Calculated properties

1. Sn<sub>3</sub>HfO<sub>8</sub> (No. 121): DFT (PBEsol) calculated bandgap 1.79 eV
2. GaZn<sub>2</sub>YMg (No. 119): OFR2 ΔH<sub>f</sub> -0.37 eV per atom